(0 0 1)-oriented Pt₂Ni surface (space group I4/mmm), 11.0 Å thick / HSEsol / density of states within about 0.2 eV of the Fermi energy: 0.389 states/eV per atom / spin polarization near the Fermi level: -23.28 % / max. atomic spin moment ms: 1.330 μ_B
ordered In₀.₈Al₀.₂As₀.₈Sb₀.₂ (space group I-4m2), cadmium on the aluminum site (Cd(Al)), on 1 of 5 sublattice sites / HSE06 / theoretical width of the largest electronic gap close to EF: 0.481 eV / theoretical HOMO-LUMO gap: 0.000 eV
Cr₃CN (space group Cmcm) / BEEF-vdW / mean atomic volume: 8.9 Å³/atom
(1 0 0)-oriented ordered Rb₀.₅Li₀.₅Cl surface (space group P4/nmm), 4.7 Å thick / HSE06 / γ_surf: 0.17 J m⁻²
(0 1 0)-oriented IrPdSi₂ surface (space group Pmc2₁), 12.1 Å thick / HSE06 (remark: doubtful: it includes the strain energy of another functional's geometry) / γ_surf: 1.95 J m⁻²
Sn₅Se₄ (space group P2₁/c) / TM (remark: doubtful: it includes the strain energy of another functional's geometry) / heat of formation: -0.35 eV per atom
ordered TaW₀.₅Mo₀.₅Se₄ (space group P-6m2), neutral tantalum vacancy (V(Ta)), 36-atom supercell / PBEsol / density of states within about 0.4 eV of the Fermi energy: 0.367 states/eV per atom
Cs₂RbScF₆, (110) slab, with a thickness of about 13 Å, orientation given in the ordered crystal's own axes / HSE06 / IP: 8.58 eV
(1 0 0)-oriented copper(II) molybdate-III surface (space group P-1), 4.6 Å thick / HSEsol (remark: not the ground state) / max. atomic spin moment ms: 0.376 μ_B
ordered CdSi₀.₅Ge₀.₅P₁.₅As₀.₅ (space group P1) / PET-MAD-S 1.6 (machine-learned potential) / bulk modulus B: 71 GPa
Cu2ZnGeS2Se2 (space group Fmm2), neutral Cu-on-S antisite, 40-atom cell / r2SCAN / M_tot per cell: 0.996 μ_B / max. atomic spin moment ms: 0.131 μ_B
LaPd2O4 (space group I41/a), neutral Pd vacancy, 28-atom cell / HISS / density of states within about 0.4 eV of the Fermi energy: 0.268 states/eV per atom